Calculated properties

BaY2S4 (Pnma), gap: HSE06, wavelength: 193, period: 100, width: 30, height: 150 | an index that was given by hand (remark: with an index that was given by hand) | wire grid polarizer transmission (193 nm) 28 % | film RI at 193 nm 2.21 | imaginary refractive index k of the film at 193 nm 1.17